Al segregated at the Σ9 (114)[1-10] symmetric tilt grain boundary in fcc Cu, replacing copper 1.0 Å from the grain-boundary plane, one solute atom for every 1.08 nm² by DFT-r2SCAN (remark: this method missed its lab check) → segregation energy from a substitutional site in bulk Cu (negative if bound) 0.00 eV